formula & symmetry & system & method & remark & anisotropic ¹⁹⁵Pt hyperfine coupling constant b (A∥ = a + 2b) [MHz] \\
\hline
diamond cubic Si & Fd-3m & Pt on Si's site next to interstitial Na, charge 0, spin 1/2, about C1 symmetry, nucleus: Pt with 4 Si at 2.32 to 2.38 Å and 1 Na at 2.67 Å, part of the defect and with the most spin & DD-PBE0 on HSE06 geometries & transition-metal guests' couplings missed their lab check; the ground state is unsure; the orbital term is left out, and may be large & 213 \\